DFT results

HfTiSi₂O₈ (space group I4̄m2) / r2SCAN / average self-force constant of Hf: 410 N/m / average self-force constant of Ti: 277 N/m / average self-force constant of Si: 732 N/m / average self-force constant of O: 322 N/m